First-principles data

- Cu1 Ga1 O1 Se1 (No. 160): PBEsol ΔHf -0.6 eV per atom
- Cu3 Na3 P2 (No. 47): PBEsol ΔHf 0.2 eV per atom